DFT results

Formula & Space group & Case & Method & Remark & Result \\
\hline
Si$_{2}$Cl$_{6}$ adsorbed on an IrSi(011) slab (axes b < a < c), Si-terminated and precovered with 10.2 P per nm² & - & surface cell area 1.57 nm² & rev-vdW-DF2 & this method missed its lab check on clean surfaces & adsorption energy ΔE$_{ads}$ (exothermic negative) -0.56 eV; ΔΔE_ads vs. clean surface (positive = weaker binding) 0.00 eV \\
[La(HSO$_{4}$)(H$_{2}$O)$_{7}$]²⁺(aq) + H$_{2}$O(aq) ⇌ [La(SO$_{4}$)(H$_{2}$O)$_{8}$]⁺(aq) + H⁺(aq) & - & ligand, in any protonation state: sulfate & PBE0-D3(BJ)/SMD//B3LYP-D4 with 12 explicit outer waters & the same calculation in ωB97M-V/SMD missed its lab check; the method's mean absolute error on like measurements is 2.2 log units & acid dissociation constant (pKa) at 25 °C -1.0 \\
baddeleyite-type hafnium dioxide & - & As$_\text{i}$ center, q = +3, defect density 1×10²⁰ cm⁻³, without phonon-carrier scattering, orientational average & r2SCAN + T-matrix and Boltzmann transport & this method missed its lab check on dopants that give free carriers; the defect's scattering is probably a little low; the host's anharmonic force constants fit less well than usual & k$_{L}$ (T = 300 K, boundary scattering length 20 nm) 4.21 W/(m K); k$_{L}$ (T = 300 K, boundary scattering length 100 nm) 6.11 W/(m K); k$_{L}$ (T = 300 K, boundary scattering length 1000 nm) 8.43 W/(m K) \\
bare bixbyite In2O3(111) & - & recoil ejection of O from the surface, outermost O atom with 3 O-In bonds to the surface, recoil along the outward surface normal, 1.78 nm² cell, 0 K & PBEsol on r2SCAN geometries & not checked against measurements; not converged with the k-mesh & unrelaxed binding energy of O (cost of removal as a neutral atom, all atoms fixed) 6.04 eV \\
SiCl$_{2}$ on Si-terminated HfSi(210) (b < c < a setting) & - & - & detailed balance with unit sticking on rev-vdW-DF2 & this method missed its lab check on binding energies & log10(k$_{d}$/s⁻¹) for desorption at 200 °C -10.6; log10(k$_{d}$/s⁻¹) for desorption at 300 °C -5.8; log10(k$_{d}$/s⁻¹) for desorption at 400 °C -2.5 \\
hydrogen-terminated germanium (110) with one Ge-H bond per top-layer atom & - & etch step (*Ge)(*GeH)2Ge• + COF2(g) → (*Ge)(*GeH)2GeF + COF(g) (the dangling bond taking F from COF2), 1.36 nm² surface cell & RPBE//r2SCAN+rVV10 & r2SCAN+rVV10 missed its lab check on barriers; semilocal DFT tends to lower or remove radicals' barriers & reaction barrier measured from the adsorbed initial state 1.24 eV; transition-state energy relative to the separated reactants 1.30 eV; activation energy of the reverse reaction starting from the adsorbed products 0.80 eV; ΔE$_{overall}$ (maximum of later-state minus earlier-state energy, incl. desorption) 1.30 eV \\
reaction MoH2Cp2(g) + 2 SiH4(g) → MoSi2(s) + CpH(g) + 3/2 C2H4(g) + C2H2(g) + 3 H2(g) & - & - & ωB97M(2) with measured sublimation enthalpies and rev-vdW-DF2's formation energy of the solid & the same calculation in ωB97M-V missed its lab check & reaction enthalpy at 298 K 0.34 eV \\
amorphous In-Ga oxide (In:Ga = 1:1) & - & O atom (bonded to 1 In and 2 Ga; 2.75 Å from the defect) at interstitial H (charge +1; as a hydroxyl; nearest metals Ga at 2.4 Å, Ga at 2.4 Å, In at 2.8 Å, In at 2.9 Å and Ga at 3.0 Å) & LAK on r2SCAN geometries & such values missed their lab check; a learned potential made the glass; includes a lasting rearrangement of the glass & ¹⁷O quadrupolar coupling constant C_Q 5.15 MHz \\
reaction HfHCpN* → HfCpN* + H* on Hf/N-terminated HfN(100) & - & - & harmonic transition-state theory on r2SCAN+rVV10//rev-vdW-DF2 & the same calculation in rev-vdW-DF2 missed its lab check on barriers & base-10 logarithm of the forward reaction rate constant in s⁻¹ at 200 °C 0.6; base-10 logarithm of the forward reaction rate constant in s⁻¹ at 300 °C 2.8; base-10 logarithm of the forward reaction rate constant in s⁻¹ at 400 °C 4.4; log10 of the reverse rate constant in s⁻¹ at 300 °C, per site at unit coverages 9.0 \\
polar orthorhombic (Pca21) HfO2 with Ti on 6.25% of the cation sites & - & clamped to the polar phase's (001) plane at +1% biaxial strain, in its own lowest orientation, one quasi-random Hf30Ti2O64 cell & HSE06 on r2SCAN+rVV10 geometries & not checked against measurements & HOMO offset relative to the polar Pca2_1 film, with levels aligned at the anions -0.01 eV; CBO with respect to the polar Pca21 film, aligned at the anions 0.01 eV \\
monoclinic zirconium oxide & No. 14 & (Ta$_\text{Zr}$ + Sr$_\text{Zr}$) complex, charge -2, spin 1/2, about C1 symmetry, nucleus: Zr with 7 O at 1.99 to 2.32 Å, 3.92 Å from the atom with the most spin & DD-PBE0 on HSE06 geometries & hardly checked against measurements for such a metal; the isotropic part is numerically unsure by about 3 MHz; the isotropic part lacks core polarization & a$_{iso}$(⁹¹Zr) 6.84 MHz \\
O interstitial near the amorphous ZrO$_{2}$/amorphous Al$_{2}$O$_{3}$ interface & - & located 4.4 Å inside the amorphous ZrO$_{2}$ layer from interface 2, coordinated by 2 O + 1 Zr at charge +2 and by 3 Zr at charge -2 & HISS & one site in one model; includes a wider rearrangement of the stack; the defect moves or rebonds away from this site; its depth differs with its charge; the same calculation in HSE06 missed its lab check & (0/-2) charge transition level above the VBM of amorphous ZrO$_{2}$ 2.29 eV \\
isolated Au adatom at the A step of stepped Pd(111) (square microfacet) & - & - & PBEsol & - & first-neighbor distance to Pd at the foot of the step 2.68 angstrom; Bader atomic charge at the step foot -0.13 e; Hirshfeld local magnetic moment magnitude at the bottom of the step 0.00 μB \\
1L-NbOCl$_{2}$ in the NbOI$_{2}$-type phase & - & subjected to -1% biaxial strain, after structural optimization of a polar input geometry & r2SCAN+rVV10 & this method missed its lab check & polar displacement of the metals along the metal-oxygen chain axis 0.078 angstrom \\
monoclinic gallia & - & (Mg$_\text{Ga}$ + Ca$_\text{Ga}$) complex, lowest formation energy configuration for each q & HSE06 & the pair may not be bound; the supercell may bias an open shell's anisotropy; its two charges lie on unlike sites or axes; not checked against measurements & ε(0/-1) − E$_{VBM}$ at ΔV/V = -1.5% (hydrostatic) 1.057 eV; ε(0/-1) − E$_{VBM}$ at ΔV/V = +1.5% (hydrostatic) 1.034 eV; thermodynamic transition level ε(0/-1) relative to the valence band maximum under -2% biaxial strain in the (001) plane 0.830 eV; ε(0/-1) − E$_{VBM}$ under [100] uniaxial stress at -1% strain 0.967 eV; ε(0/-1) − E$_{VBM}$ under [100] uniaxial stress at +1% strain 1.121 eV \\
ordered Hf$_{0.5}$Zr$_{0.5}$O$_{2}$ & No. 7 & (W$_\text{Hf}$ + Al$_\text{Hf}$) complex, polar orthorhombic phase, Hf and Zr in alternate (001) planes, charge -2, spin 3/2, about C1 symmetry, nucleus: Al with 6 O at 1.87 to 2.12 Å, part of the defect, 3.71 Å from the atom with the most spin & HSE06 & - & quadrupole coupling constant C$_{Q}$(²⁷Al) -7.23 MHz; EFG asymmetry (V$_{xx}$ − V$_{yy}$)/V$_{zz}$ 0.47; spin density integrated over the atom's Voronoi cell 0.002 electrons; l = 0 projected spin population in the atom's PAW sphere 0.001 electrons; atomic p spin population ρ$_{p}$ (PAW sphere) 0.001 electrons \\
ring-closed C(CHCH$_{2}$)CCHCHCH adsorbed on the aluminum-terminated (100) face of NiAl & - & - & rev-vdW-DF2 & - & net Bader charge of the adsorbate -2.86 e; work function change upon adsorption at one adsorbate per 1.0 nm² -0.18 eV; wavenumber of the stiffest harmonic adsorbate mode 3113 cm⁻¹ \\
OH-terminated anatase TiO$_{2}$(001) (4.7 terminal OH nm⁻²) & - & O atom (in C2H5O; bonded to C, and to Ti of the surface; accepting an H bond from O) of the adsorbed product of the step OH* + EtOH → OEt* + H2O, adsorbed at an areal density of 0.78/nm² & r2SCAN ΔSCF on r2SCAN+rVV10 geometries & not checked against measurements; the real surface's full reconstruction is left out; the product may have lower forms & O 1s binding energy shift referenced to O bonded to H and C in gaseous ethanol -1.97 eV; initial-state part of the O 1s shift (relative to O bonded to H and C in gaseous EtOH) 1.17 eV; final-state (screening) part of the O 1s shift (relative to O bonded to H and C in gaseous EtOH) -3.14 eV \\
zirconium(IV) carbide & No. 225 & under uniaxial tension along [100], all other stress components relaxed & r2SCAN & past the first instability in r2SCAN & Zr-C bond length (most elongated bond of this type) under a tensile strain of 10% 2.592 angstrom; Zr-C bond length (most elongated bond of this type) under a tensile strain of 12.5% 2.651 angstrom; Zr-C bond length (most elongated bond of this type) under a tensile strain of 15% 2.709 angstrom; Zr-C bond length (most elongated bond of this type) under a tensile strain of 17.5% 2.768 angstrom; Zr-C bond length (most elongated bond of this type) under a tensile strain of 20% 2.827 angstrom; Zr-C bond length (most elongated bond of this type) under a tensile strain of 22.5% 2.886 angstrom \\
rhenium at the coincidence-lattice interface between Ru(0001) and the O-terminated (0001) face of α-quartz SiO$_{2}$ & - & most favorable segregation site, 1 solute per 0.82 nm², supercell with 13:4 surface cells, rotation angle 13.9°, in-plane strains in SiO$_{2}$ of -0.9% and -0.9% & r2SCAN & an idealized interface, with no sites tried inside the SiO2 & r$_{min}$(Re–O) measured from the solute 2.04 angstrom; r$_{min}$(Re–Ru) measured from the solute 2.55 angstrom; r$_{min}$(Re–Si) measured from the solute 2.77 angstrom; QTAIM charge of the Re solute 0.83 e; Voronoi cell volume of the Re solute 12.3 Å^3 \\
titanium disilicide & No. 63 & Bi$_\text{Si}$ center, lowest of the nonequivalent sites, elemental-reference or zero-vacancy-energy bounds for the rich limits, equilibrium with other compounds disregarded & optB86b-vdW on r2SCAN geometries & not checked against measurements & dissolution energy of Bi from bulk Bi (Ti-rich) 2.01 eV; dissolution energy of Bi from bulk Bi (Si-rich) 2.86 eV \\
rhombohedral antimony tritelluride & No. 166 & Li$_\text{Sb}$ center & r2SCAN+rVV10 with HSE06 band edges & a further charge may be stable; this method missed its lab check & most positive stable charge 0.00 e; q$_{min}$ (lowest stable charge state) -2 e \\
gaseous Fe(CO)4(PMe3)⁻ & - & doublet, in loosely held pieces, anion of: tetracarbonyl(trimethylphosphine)iron & ωB97X-D3(BJ) & - & zero-point energy 4.002 eV \\
trimolybdenum silicide & No. 223 & unsupported 0.74-nm-thick nanosheet with (111) faces, made, 11 atomic layers, Si-terminated on both sides, T = 300 K, transport along [1$\bar{2}$1] & r2SCAN & not checked against measurements & ballistic conductance per unit width G/W 3.27 G₀/nm; ballistic conductance per unit area 0.342 ×10¹⁵ S/m²; (G$_{bal}$/A)/(G$_{bal}$/A)_bulk 0.430; relative conductivity σ/σ$_{bulk}$ (constant-τ approximation, same τ for both) 0.116 \\